AlB2-type HfB2 in P6/mmm, Nb(Hf), 1/8 substitution by PET-MAD-S 1.6 (machine-learned potential) -> substitution energy 0.49 eV
La2SbTe3 in P4/nmm by r2SCAN meta-GGA -> volume 32.0 Å³ per atom
Ba2Rh5Ge4 in Fmmm, neutral N(i), 33-site supercell by AM05 -> density of states within about 0.4 eV of the Fermi level 0.396 states/eV per atom
(0001)-oriented Mg2Sc2Ag3 surface in R-3m, 14.2 Å slab by rMS-RPBEl -> work function 3.57 eV
SrLa2 in I4/mmm by DFT (PBEsol) -> lowest optical phonon at the zone centre (negative if imaginary) 63.25 cm⁻¹
Bi2Sb3GaTe9 in Cm by r2SCAN+D3(BJ) -> formation energy -0.18 eV per atom
V4C2PS in P-6m2, neutral S(C), 32-site supercell by r2SCAN-L -> density of states within about 0.4 eV of the Fermi level 0.666 states/eV per atom
Te3Se4 in C2/m by HSE06+D3(BJ) -> calculated widest gap near the Fermi level 0.234 eV, calculated gap between filled and empty levels 0.234 eV
ordered In0.75Ga0.25Te0.375Se0.625 in P3m1, neutral v(Se) (site 4 of 5), 48-atom simulation cell, with respect to the elemental phases by r2SCAN+D3(BJ) -> formation energy 2.81 eV
Zr3GaC2 in P6_3/mmc by SOGGA -> density of states within about 0.4 eV of the Fermi level 0.297 states/eV per atom
Ti3Pt in Pm-3n, Cd(Ti), 1/24 substitution by OFR2 -> density of states within about 0.4 eV of the Fermi level 1.157 states/eV per atom
(110)-oriented TiO2-II surface, 10.5 Å slab by r2SCAN+rVV10 -> electron affinity 4.58 eV; vs observed: TiO2 (phase not stated): electron affinity 4.8 eV (single crystal, (110) face, derived from measured work function minus bulk Fermi level depth, UPS and conductivity)
(100)-oriented HfO2 surface in Pmn2_1, 6.8 Å slab by HSE12s -> electron affinity 1.71 eV; vs observed: HfO2 (phase not stated): electron affinity 2.7 eV
Ca2VO3 in Immm, neutral vanadium-on-calcium antisite, 36-site supercell by DFT-LDA -> net spin moment of the cell 3 μB, largest spin moment on one atom 2.813 μB
Fr2MgSeS in Ima2 by MS-PBEl -> volume 38.9 Å³ per atom
Mo5S6Se4 in Cm, sheet, 2 layers by optB88-vdW -> electron affinity 4.39 eV
Hf3Rh4Pt in P4/mmm by r2SCAN meta-GGA -> density of states within about 0.4 eV of the Fermi level 0.373 states/eV per atom
TiTa2NbC4 in I-4m2 by mBEEF (remark: doubtful: it includes the strain energy of another functional's geometry) -> formation energy -0.71 eV per atom
Pd6Ge2S in P31m, neutral Ge vacancy, 27-atom cell by r2SCAN meta-GGA -> mean outward shift of the defect site's first shell of neighbours 0.020 Å, largest shift of a host atom 0.390 Å
Fe2Pt4Ni3 in C2/m by r2SCAN meta-GGA -> density of states within about 0.2 eV of the Fermi level 0.761 states/eV per atom, spin polarisation near the Fermi level -63.69 %, largest spin moment on one atom 3.377 μB
Hf3Ta4C7 in C2/m by AM05 -> density of states within about 0.4 eV of the Fermi level 0.242 states/eV per atom
(001)-oriented Ba2Cu4Zn5 surface in C2/m, 12.4 Å slab by GAM -> density of states within about 0.2 eV of the Fermi level 0.482 states/eV per atom
Cu3PSe4 in P-43m, As(Se), 1/16 substitution by PBEsol+D3 -> density of states within about 0.4 eV of the Fermi level 0.418 states/eV per atom
Yb2Au2Pb in P4/mbm, Sn(Pb), 1/6 substitution by HSE06 hybrid DFT -> substitution energy -0.11 eV
Mg2Au4AgAl in R-3m, (11-20) surface, 11.4 Å film by HSEsol -> density of states within about 0.2 eV of the Fermi level 0.262 states/eV per atom
Cu3AsSe4 in I-42m, S(Se), 1/16 substitution by optB88-vdW -> density of states within about 0.4 eV of the Fermi level 0.399 states/eV per atom
Ba2Pd3Ga4Sn in C222 by r2SCAN+SOC -> density of states within about 0.4 eV of the Fermi level 0.518 states/eV per atom
PdAu6In2 in C2/m, (010) surface, 8.2 Å film by DFT (PBEsol) (remark: doubtful) -> density of states within about 0.2 eV of the Fermi level 0.297 states/eV per atom
In5ScN6 in Pmm2 by DFT (PBEsol) -> volume 15.2 Å³ per atom
(010)-oriented CsCuAs surface in C2/m, 6.2 Å slab by vdW-DF-cx (remark: doubtful: it includes the strain energy of another functional's geometry) -> surface energy 0.55 J/m²
Mg4VO5 in I4/m by SevenNet-l3i5 (machine-learned potential) (remark: not the ground state) -> bulk modulus 137 GPa
ScAu3O6 in P-1, P(O) (site 2 of 3), x_P = 8.33% by HSE06 hybrid DFT (remark: doubtful: a hybrid seldom loses a moment, so this one has probably kept a false state from its start) -> calculated widest gap near the Fermi level 1.119 eV, calculated gap between filled and empty levels 0.000 eV, net spin moment of the cell 0.000 μB, largest spin moment on one atom 0.000 μB